Zr2Ti2VN5 [I4mm], (110) surface, 4.4 Å film | HSE | E_vac − E_F 2.2 eV
In₂Se [No. 194], (0001) facet, 22.5 Å thick film | r2SCAN-L | E_vac − E_F 3.4 eV